First-principles data

We ran r²SCAN+D3(BJ) on Al at the Hg position (site 2 of 2) in Cd4Hg2Se5Te (P3m1, No. 156) (1 out of 6) (remark: doubtful: it includes the strain energy of another functional's geometry) and found that its substitution energy is -1.07 eV.
We ran PBEsol on S at the Sb position in AsBi2SbSc4 (P2/m, No. 10) (1 out of 4) and found that its substitution energy is -1.90 eV.
When C at the O position (4-fold site) in BaNb4O6 (Cmmm, No. 65) (1 out of 18) is calculated with PBEsol, the substitution energy is 4.97 eV.
When S at the O position (site 2 of 3) in O4SnSr2 (P4_2/ncm, No. 138) (1 out of 16) is calculated with r²SCAN, the substitution energy is 3.95 eV.
When Au at the Zn position (site 5 of 5) in CdSe4Te2Zn5 (Cm, No. 8) (1 out of 15) is calculated with HSE06 (remark: doubtful: it includes the strain energy of another functional's geometry), the substitution energy is 2.44 eV.
We ran r²SCAN on Pt at the Cd position in CCdN2 (R-3m, No. 166) (1 out of 16) and found that its substitution energy is 3.21 eV.
When Pt substituting for Ni (6-fold site) in La7Ni16 (Fmm2) (1 in 32) is calculated with MS-PBEl (remark: doubtful: it includes the strain energy of another functional's geometry), the substitution energy is -1.38 eV.
We ran HSE06+D3(BJ) on Pt at the Ta position (site 1 of 2) in 6R-S2Ta (1 out of 8) and found that its substitution energy is 3.18 eV.
When Al substituting for Co in Co4PdSe8 (I-4m2) (1 in 8) is calculated with r²SCAN+rVV10 (remark: doubtful: it includes the strain energy of another functional's geometry), the substitution energy is -0.93 eV.
We ran r²SCAN on Pb substituting for In (11-fold site) in Ni4Ag3In3 (P-3m1) (1 in 9) and found that its substitution energy is 0.40 eV.
When Br at the Se position (site 3 of 5) in S5Se5Sn4Ti (P3m1, No. 156) (1 out of 15) is calculated with PET-OMat-S+D3(BJ) (machine-learned potential), the substitution energy is -0.56 eV.
When Pd at the Nb position in AlCNb2 MAX phase (1 out of 16) is calculated with TM (remark: doubtful: it includes the strain energy of another functional's geometry), the substitution energy is 2.30 eV.
We ran PET-OMat-S (machine-learned potential) on Hf at the Y position in RhYZn4 (F-43m, No. 216) (1 out of 4) and found that its substitution energy is 0.74 eV.
When Se substituting for As (site 2 of 3) in In8As7Sb (R3) (1 in 14) is calculated with PBEsol, the substitution energy is -0.30 eV.
When Mo at the Mn position in CdFe2Mn (P4/mmm, No. 123) (1 out of 8) is calculated with PBEsol (remark: doubtful), the substitution energy is 0.35 eV.
When F at the O position in IrLaO6Sb (P312, No. 149) (1 out of 18) is calculated with PBEsol, the substitution energy is -0.66 eV.
We ran r²SCAN on Fe substituting for Rh in YbRh2Si2 (I4/mmm) (1 in 10) and found that its substitution energy is 1.74 eV.
We ran r²SCAN on Pd substituting for Rh in RhTeBr (P3m1) (1 in 9) (remark: doubtful: it includes the strain energy of another functional's geometry) and found that its substitution energy is 0.71 eV.
We ran HSE06 on Cd at the Ni position in Ni3Si (Pm-3m, No. 221) (1 out of 24) and found that its substitution energy is 1.72 eV.
When Zn at the Cd position in CdF6MgRb2 (P4/mmm, No. 123) (1 out of 4) is calculated with r²SCAN+D3(BJ)-ATM, the substitution energy is -0.55 eV.
We ran PBEsol on Er at the Cd position in CdO (Fm-3m, No. 225) (1 out of 16) and found that its substitution energy is -5.12 eV.
When N at the C position in CGaMnMo (P6_3mc, No. 186) (1 out of 8) is calculated with r²SCAN+rVV10 (remark: doubtful: it includes the strain energy of another functional's geometry), the substitution energy is -0.49 eV.
When P at the Se position in S2Sc2Se (Immm, No. 71) (1 out of 7) is calculated with SevenNet-l3i5+D3(BJ) (machine-learned potential), the substitution energy is 1.81 eV.
We ran HSE06 on Hf at the Bi position in AlBiF6 (R-3, No. 148) (1 out of 4) (remark: doubtful: it includes the strain energy of another functional's geometry) and found that its substitution energy is -3.96 eV.
We ran PET-MAD-S 1.6 (machine-learned potential) on Sr at the K position (site 2 of 2) in K2LaO4Y (P2/m, No. 10) (1 out of 8) and found that its substitution energy is -1.09 eV.
When W at the vanadium position in Ca3O8V2 (C2/m, No. 12) (1 out of 8) is calculated with PBEsol (remark: doubtful: the cell isn't fully relaxed), the substitution energy is 2.34 eV.
When W at the Ge position in Ge2N2O (Cm, No. 8) (1 out of 12) is calculated with BLYP (remark: doubtful: it includes the strain energy of another functional's geometry), the substitution energy is 0.24 eV.
We ran r²SCAN on As substituting for P in Cu3PSe4 (I-42m) (1 in 4) and found that its substitution energy is 0.14 eV.
When S at the N position (site 5 of 6) in Hf3N6TaZr2 (P3m1, No. 156) (1 out of 24) is calculated with HSE06 (remark: doubtful: it includes the strain energy of another functional's geometry), the substitution energy is 2.55 eV.
When Ti at the In position in Al4As3InP2 (I-4m2, No. 119) (1 out of 5) is calculated with MS0 (remark: doubtful: it includes the strain energy of another functional's geometry), the substitution energy is -0.30 eV.
We ran r²SCAN+D3(BJ) on N substituting for C in Y2CS (R-3m) (1 in 7) and found that its substitution energy is -2.78 eV.
We ran WC on B at the Zn position (site 2 of 3) in CdSSeZn (Pmm2, No. 25) (1 out of 6) (remark: doubtful: it includes the strain energy of another functional's geometry) and found that its substitution energy is 2.71 eV.